Ni2RuInB (P4/mmm) | r²SCAN | principal component of the electric field gradient at the nickel site: 1.99 ×10²¹ V/m² | EFG asymmetry parameter η at the Ni site: 0.85 | size of the Ni NMR quadrupolar coupling CQ: 7.81 MHz | highest ν_NQR(Ni): 4.35 MHz | principal component of the electric field gradient at the ruthenium site: -8.53 ×10²¹ V/m² | EFG asymmetry parameter η at the Ru site: 0.00
Li4RuH6 (R-3c) | r²SCAN | principal component of the electric field gradient at the ruthenium site: 1.76 ×10²¹ V/m² | EFG asymmetry parameter η at the Ru site: 0.00 | size of the Ru NMR quadrupolar coupling CQ: 19.6 MHz | highest ν_NQR(Ru): 5.87 MHz | principal component of the electric field gradient at the hydrogen site: 0.93 ×10²¹ V/m² | EFG asymmetry parameter η at the H site: 0.09
Ba6Bi2ON (Fm-3m) | r2SCAN+rVV10 | principal component of the electric field gradient at the barium site: -23.4 ×10²¹ V/m² | EFG asymmetry parameter η at the Ba site: 0.00 | size of the Ba NMR quadrupolar coupling CQ: 134 MHz | highest ν_NQR(Ba): 66.9 MHz | principal component of the electric field gradient at the bismuth site: 0.00 ×10²¹ V/m² | principal component of the electric field gradient at the oxygen site: 0.00 ×10²¹ V/m²
ordered ZnTe₀.₂₅Se₀.₇₅ (R3m, no. 160) | r2SCAN+rVV10 | principal component of the electric field gradient at the tellurium site: 10.3 ×10²¹ V/m² | EFG asymmetry parameter η at the Te site: 0.00